First-principles data

With HSE06 on r2SCAN geometries, we obtain for an O atom (bonded to 2 In and 2 Zn; 3.57 Å from the defect) at an O vacancy (charge +2; the missing O was bonded to 3 In and 1 Ga; nearest metals In at 2.2 Å, In at 2.3 Å, Ga at 2.4 Å, In at 2.5 Å and In at 3.3 Å) in amorphous phase of In-Ga-Zn-O with 2:1:1 cation stoichiometry (remark: such values missed their lab check; a learned potential made the glass) a ¹⁷O quadrupole coupling constant (C_Q) of 2.23 MHz. Calculations on polar orthorhombic (Pca21) ZrO2 with Ge on 6.25% of the cation sites and Sn on 6.25% of the cation sites (stress-free, one quasi-random Zr28Ge2Sn2O64 cell, uniform polarization reversal with oxygen crossing the cation planes, through Pbcm) with r2SCAN (remark: the same calculation in r2SCAN+rVV10 missed its lab check; real films switch at far lower fields) yield an intrinsic coercive field for forward switching, from the steepest slope of the energy path of 16.7 MV/cm and a theoretical intrinsic coercivity from the steepest slope of the polarization-reversal path, backward of 17.3 MV/cm. With PBEsol ΔSCF on r2SCAN+rVV10 geometries, we obtain for a C atom (bonded to 3 H and C) of intact adsorbed acetic acid on bare 4H-SiC(11-20) (coverage 0.93 per nm²) (remark: at best metastable, as a reacted form is lower) an EB(C 1s) (adsorbate-free surface E_vac = 0, calibrated to one experimental line) of 290.02 eV and a ΔBE(C 1s) vs. the substrate peak of 1.92 eV. Calculations on Ge on Si's site next to interstitial Si in diamond cubic Si in Fd-3m (net spin 1 μB at charge +1 and 0 μB at charge 0, in a metastable form at charge +1) with HSE06 (remark: it has rearranged away from the named sites; one charge is never the lowest (negative U); such energies were too low in their lab check) yield a vertical luminescence energy for conduction-band electron capture, initial defect charge +1 of 0.50 eV, an E_opt (vertical), electron photoionization to the conduction band from charge 0 of 1.09 eV and a vertical photoionization energy for hole emission from charge state +1 of 0.64 eV. With PBEsol on rescaled r2SCAN geometries, we obtain for P hopping between interstitial positions in cubic intermetallic Mo3Al in Pm-3n (remark: not checked against measurements) a migration barrier for 3D diffusion without ZPE correction of 0.20 eV and an Em for 3D diffusion (incl. r2SCAN ZPE) of 0.18 eV. Calculations on an ordered monolayer of the phosphonic acid C18H39O3P (R-PO(OH)2 → RPO3* + H2, R = octadecyl) on bare (110)-oriented tantalum surface (5.21 molecules per nm², 2 per cell) with rev-vdW-DF2 (remark: not checked against measurements) yield an average reaction energy per adsorbate (uncoated surface and gas as reference, negative = favourable) of -5.00 eV, a SAM formation energy per area vs the unfunctionalized surface and gas-phase precursor (favorable when negative) of -26.1 eV/nm² and a substrate workfunction (WF) before SAM deposition of 5.04 eV. With RPBE ΔSCF on r2SCAN+rVV10 geometries, we obtain for a surface Ta atom (bonded to H and 5 N; 0.7 Å below the adsorbate-free surface's top heavy atom) beside intact adsorbed SiHMe3 on bare cubic TaN(100), distorted (coverage 0.65 per nm²) (remark: its lab check passed, but had no case like this; the thin slab distorts; the surface is metastable, as it has a lower form; the slab is probably too thin, so it may be 0.4 eV off; at best metastable, as a reacted form is lower) a ΔBE(Ta 4f7/2) vs. the substrate peak of -0.13 eV. Calculations on wurtzite-structure AlN containing 25 at.% strontium and 25 at.% zirconium relative to total cations (stress-free, one quasi-random Al24Sr12Zr12N48 cell, lowest unconstrained path found for polarization reversal in 48 formula units) with r2SCAN+rVV10 (remark: not checked against measurements; the path passes a structure below both polar states) yield an energy barrier to polarisation reversal, ΔEb of 15.1 meV per formula unit. Calculations on the reaction SiCl4(g) → SiCl3* + Cl* (dissociative adsorption; the two halves go to neighbouring atoms of two dimers in one row) at whichever two nearby dimer atoms give the lowest path (bare Ge and bare Ge) on clean Ge(001) 2×1 (2.56 nm² cell) with rev-vdW-DF2//r2SCAN+rVV10 (remark: r2SCAN+rVV10 missed its lab check on barriers; a lower path may exist) yield an Ea from the adsorbed state of 0.39 eV, a transition-state energy relative to the separated reactants of 0.00 eV, an activation energy of the reverse reaction of 1.32 eV and an overall energy barrier (largest rise from any state to a later one) of 0.39 eV. With DD-PBE0 on HSE06 geometries, we obtain for a S–vacancy defect pair (S_As–Va_Ga) in GaAs (gallium monoarsenide) (charge -1, spin 1/2, about Cs symmetry, nucleus: As with 4 Ga at 2.45 to 2.47 Å, 4.17 Å from the atom with the most spin, mean of 2 alike) (remark: the isotropic part lacks core polarization) a ⁷⁵As isotropic hfcc of 5.59 MHz and an axial component T of the As-75 hyperfine tensor (A∥ = a_iso + 2T) of 8.79 MHz. With transition-state theory with Eckart tunneling on r2SCAN-D4//ωB97X-D3(BJ), we obtain for the ligand redistribution SnCl2(g) + BBr3(g) → SnBrCl(g) + BBr2Cl(g) (remark: not checked against measurements; overstated, as the saddle lies below the reactants) a log₁₀ of the rate coefficient in cm³ molecule⁻¹ s⁻¹ at 100 °C in the high-pressure limit of -13.4, a log₁₀ of the rate coefficient in cm³ molecule⁻¹ s⁻¹ at 200 °C in the high-pressure limit of -13.7, a log₁₀ of the rate coefficient in cm³ molecule⁻¹ s⁻¹ at 300 °C in the high-pressure limit of -13.9 and a log₁₀ of the rate coefficient in cm³ molecule⁻¹ s⁻¹ at 400 °C in the high-pressure limit of -14.1. With HSE06-D3(BJ)//r2SCAN+rVV10, we obtain for the reaction O-TaCl4* + AlEt3 → O-TaEtCl3* + AlEt2Cl (ligand swap with a co-reactant; following O-H* + TaCl5 → O-TaCl4* + HCl; the grafted Ta is bonded to one O and one OH of the surface) on silanol-terminated SiO2(101) in the α-cristobalite structure, αOH = 4.9 OH/nm² (single silanols only) (1.63 nm² cell) (remark: not checked against measurements; a lower path may exist) an Ea from the adsorbed state of 0.36 eV, a transition-state energy relative to the separated reactants of -1.04 eV, an energy barrier of the reverse surface reaction, from adsorbed products of 0.82 eV and an energetic span of the reaction path, desorption included (largest rise from any state to a later one) of 1.42 eV.